According to PBEsol+D3(BJ), neutral antisite Hg on the Cd sublattice (site 7 of 7) in trigonal Cd7HgS8 (space group P3m1) (48-atom supercell) has a calculated widest gap near the Fermi level of 0.739 eV and a calculated gap between filled and empty levels of 0.739 eV.